According to PBEsol, As replacing P (next to 3 Pd) in La2PtPdP2 (P-6m2, hexagonal) (1/8 substitution) has an energy of substitution of 0.28 eV. According to PBEsol, NiGaAlO4 (Imma, orthorhombic) (remark: not the ground state) has a maximum local spin moment of 1.550 μ_B. According to BLYP, TaRuCoZn (F-43m, cubic) (remark: doubtful: it includes the strain energy of another functional's geometry) has a formation energy from the elements of -0.28 eV/atom. At the HISS level, HfPdCu (110) (I4mm, tetragonal) (film thickness 14.3 Å) (remark: doubtful) shows a density of electronic states g(E) within roughly 0.2 eV on either side of the Fermi level of 0.340 states/eV per atom. According to PBEsol, Ba3ZnNi2O6 (C2, monoclinic) has a formation energy from the elements of -1.80 eV/atom. According to HSE06, Al substituting for Cu in stannite Cu2ZnGeSe4 (I-42m) (1 in 10) has a calculated E_LUMO − E_HOMO of 0.000 eV. At the r2SCAN+D3(BJ)-ATM level, BaMo3Se3 (10-10) (P6_3/m, hexagonal) (film thickness 7.7 Å) (remark: doubtful: it includes the strain energy of another functional's geometry) shows a γ_surf of 0.52 J/m^2. At the MACE-MPA-0 (machine-learned potential) level, Sb replacing As (next to 3 Hf and 3 Y) in Y5Hf3As8 (R-3m, rhombohedral) (1/16 substitution) shows an energy of substitution of 1.09 eV.